TiMn2NiO6 (No. 146) by DFT-r2SCAN → bulk modulus B 194 GPa
SnMoV2 (No. 40) by BEEF-vdW (remark: doubtful: the average over energy may be far from the value at the Fermi level itself, and can even change the other way) → D(E) averaged from about 0.2 eV below to about 0.2 eV above EF 0.649 states/eV per atom
BSiSbN4 (No. 146) by HSE03 → theoretical Eg (direct) 4.015 eV
Pt2Ni3B2 (C2/m), at 1.5 GPa by DFT-r2SCAN → D(E) averaged from about 0.2 eV below to about 0.2 eV above EF 0.450 states/eV per atom